Calculated properties

Ag2Ga2SeS3 (C2) | r²SCAN+rVV10 | formation energy: -0.59 eV/atom
trigonal V3K3O8 (P-3m1), (01-12) facet | r²SCAN | surface energy: 0.51 J/m2
tetragonal Hf4ScN4 (I4/m) | r²SCAN | width of the hyperbolic range of photon energy: 0.00 eV | chroma C*: 6 | lightness L*: 84 | redness a*: -3 | yellowness b*: 5 | least plasma energy over polarisations: 3.94 eV
rhombohedral Ti2ZnMgO6 (R3) | r²SCANh | magnetic moment: 0.00 μB/atom